Simulation summary

Within HISS, the Al5Co4Ir (100) surface (space group No. 65) (d_slab = 8.1 Å) is found to have an electronic density of states near the Fermi level (within about 0.2 eV) of 0.206 states/eV per atom.
Within HSE12, the Cu5Rh (10-10) surface (space group No. 155) (d_slab = 5.1 Å) is found to have an electronic density of states near the Fermi level (within about 0.2 eV) of 0.241 states/eV per atom.
Within HSE06 hybrid DFT, the (110) surface of Ti2TaFe (space group P4/mmm) (8.4 Å film) is found to have an electronic density of states near the Fermi level (within about 0.2 eV) of 0.684 states/eV per atom.
Within HSE06 hybrid DFT, SnCo (space group No. 194) is found to have an electronic density of states near the Fermi level (within about 0.2 eV) of 0.395 states/eV per atom and a Fermi velocity averaged over the Fermi surface of 6.470 10⁵ m/s.
The (11-20) surface of RuRh3Co2 (space group P3m1) (5.3 Å film) was studied in r2SCAN meta-GGA, where its electronic density of states near the Fermi level (within about 0.2 eV) equals 1.153 states/eV per atom, its spin polarization near the Fermi level equals -19.47 % and its largest on-site spin moment equals 2.205 Bohr magnetons.
the Co6Ti7 (10-11) surface (space group No. 166) (d_slab = 8.3 Å) was studied in HSE06 hybrid DFT, where its electronic density of states near the Fermi level (within about 0.2 eV) equals 0.738 states/eV per atom.
Within TASK, the Al4Mn (110) surface (space group No. 87) (d_slab = 4.4 Å) is found to have an electronic density of states near the Fermi level (within about 0.2 eV) of 0.333 states/eV per atom, a spin polarization near the Fermi level of -18.20 % and a largest on-site spin moment of 3.556 Bohr magnetons.
Within r2SCAN meta-GGA, a (100) film of HfGeTe (roughly 10 Å in thickness, outermost Ge sites occupied by Si) is found to have an electronic density of states near the Fermi level (within about 0.2 eV) of 0.291 states/eV per atom.
the Ir4LaGe6 (001) surface (space group No. 121) (d_slab = 4.5 Å) was studied in MVS, where its electronic density of states near the Fermi level (within about 0.2 eV) equals 0.453 states/eV per atom.
Within r2SCAN meta-GGA, a (11-20) film of Zr2WVC4 (about 8 Å thick, with Nb for the outermost Zr) (remark: doubtful: the cells may differ in a second way, such as a distortion that only some of them made, so their differences needn't come from the stated change) is found to have an electronic density of states near the Fermi level (within about 0.2 eV) of 0.438 states/eV per atom.
Within SCAN+rVV10, the HfGeS (100) surface (space group No. 129) (d_slab = 9.0 Å) is found to have an electronic density of states near the Fermi level (within about 0.2 eV) of 0.299 states/eV per atom.
Within HSE06 hybrid DFT, the (110) surface of BaSr3Cu2 (space group C2/m) (8.3 Å film) is found to have an electronic density of states near the Fermi level (within about 0.2 eV) of 0.764 states/eV per atom.
the RhLaMgGe2 (100) surface (space group No. 119) (d_slab = 10.4 Å) was studied in EV93, where its electronic density of states near the Fermi level (within about 0.2 eV) equals 0.602 states/eV per atom.
The (100) surface of Lu2Ni2In (space group P4/mbm) (7.2 Å film) was studied in r2SCAN meta-GGA (remark: doubtful), where its electronic density of states near the Fermi level (within about 0.2 eV) equals 0.685 states/eV per atom.
Within r2SCAN meta-GGA, the (100) surface of TiTa (space group Cmmm) (9.3 Å film) is found to have an electronic density of states near the Fermi level (within about 0.2 eV) of 1.657 states/eV per atom.
Within MS1, the GaInAuCa (110) surface (space group No. 36) (d_slab = 8.3 Å) (remark: doubtful) is found to have an electronic density of states near the Fermi level (within about 0.2 eV) of 0.416 states/eV per atom.
The (10-10) surface of CaBi (space group P63/mmc) (4.2 Å film) was studied in SG4 (remark: doubtful), where its electronic density of states near the Fermi level (within about 0.2 eV) equals 0.460 states/eV per atom.
the AlCoTi2 (11-20) surface (space group No. 160) (d_slab = 5.7 Å) was studied in DFT (PBEsol), where its electronic density of states near the Fermi level (within about 0.2 eV) equals 1.188 states/eV per atom, its spin polarization near the Fermi level equals 11.71 % and its largest on-site spin moment equals 0.698 Bohr magnetons.
The (001) surface of MnCo8 (space group I4/mmm) (6.9 Å film) was studied in DFT (PBEsol), where its electronic density of states near the Fermi level (within about 0.2 eV) equals 1.199 states/eV per atom and its largest on-site spin moment equals 3.669 Bohr magnetons.
Within DFT-LDA, AuBa2O4 (space group No. 139) is found to have an electronic density of states near the Fermi level (within about 0.2 eV) of 0.120 states/eV per atom.
Within rVV10, a sheet of TiHfSSe3 (space group No. 12) (1L) is found to have an electronic density of states near the Fermi level (within about 0.2 eV) of 0.158 states/eV per atom.
A sheet of HfNb2Se6 (space group C2/m) (1 layer) was studied in HSE06+D3(BJ), where its electronic density of states near the Fermi level (within about 0.2 eV) equals 0.360 states/eV per atom.
Within GAM, the (101) surface of Hf5Ru4Ni (space group P4/mmm) (12.5 Å film) (remark: doubtful: the cells may differ in a second way, such as a distortion that only some of them made, so their differences needn't come from the stated change) is found to have an electronic density of states near the Fermi level (within about 0.2 eV) of 0.665 states/eV per atom.
Al2GaRu3 (space group No. 65) was studied in DFT (PBEsol), where its electronic density of states near the Fermi level (within about 0.2 eV) equals 0.803 states/eV per atom, its Voigt–Reuss–Hill shear modulus equals 113.0 GPa, its aggregate Young's modulus Y (VRH) equals 290.2 GPa, its Poisson's ratio νH in the Hill approximation equals 0.284, its polycrystalline longitudinal sound velocity equals 6.474 km s⁻¹ and its isotropic aggregate VS equals 3.558 km s⁻¹.